Crystal & System & Method & Remark & ¹⁷O C_Q [MHz] \\
\hline
amorphous InGaZnO4 & O atom (bonded to 4 Zn; 2.17 Å from the defect) at interstitial H (charge -1; as a hydroxyl; nearest metals Zn at 2.3 Å, In at 2.4 Å, Zn at 2.4 Å, Zn at 2.5 Å and Zn at 2.8 Å) & LAK on r²SCAN geometries & such values missed their lab check; a learned potential made the glass; it may ionize in a larger cell; metals trap two of the electrons, and in HSE06 such forms are almost never as stable as charge +1; includes a lasting rearrangement of the glass & 1.62 \\